First-principles data

vdW-DF3-opt2 gives Sn₂Ra₃Te₂ (R3̄m, No. 166) a net spin moment of 0.00 Bohr magnetons per atom.
r2SCAN+U predicts that Li3NiMoO5 (P-1) has a net spin moment of 0.00 Bohr magnetons per atom.
r2SCAN+rVV10 gives CsBrF₂ (P4/mmm, No. 123) a net spin moment of 0.00 Bohr magnetons per atom.
r2SCAN predicts that ZnPb₄O₅ (I4̄, No. 82) has a net spin moment of 0.00 Bohr magnetons per atom.
r2SCAN+rVV10 gives NbCoTe₂ (Cmce, No. 64) a net spin moment of 0.00 Bohr magnetons per atom.
r2SCAN predicts that Ta₂PbSe₄ (R3m, No. 160) (remark: the magnetic order is undecided) has a net spin moment of 0.06 Bohr magnetons per atom.
r2SCAN+rVV10 predicts that ZnGeSe₂ (P3m1, No. 156) has a net spin moment of 0.00 Bohr magnetons per atom.
r2SCAN predicts that RbBr3 (Pnnm) has a net spin moment of 0.00 Bohr magnetons per atom.
r2SCAN+rVV10 gives ThGe₃ (Cmcm, No. 63) a net spin moment of 0.00 Bohr magnetons per atom.
HSE06 gives LiKS (P4/nmm, No. 129) a net spin moment of 0.00 Bohr magnetons per atom.
r2SCAN predicts that zircon erbium orthovanadate (remark: 4f moments left out) has a net spin moment of 0.00 Bohr magnetons per atom.
r2SCAN gives AlHfPt₂ (P6₃/mmc, No. 194) a net spin moment of 0.00 Bohr magnetons per atom.